Simulation summary

beta-Ge3N4 (P63/m), +2.4% shear strain between [1-100] and [11-20]
functional: r2SCAN
remark: doubtful: two programs disagree under PBEsol
hole eff. mass (directional harmonic avg.): 6.119 m_e

CdAs2 (I4122)
functional: HSE06+BSE
median ħω of optical transitions: 3.278 eV